DFT results

rev-vdW-DF2 predicts that Ga2 S2 Te1 in I41md, tetragonal has a magnetization M of 0.00 μB per atom.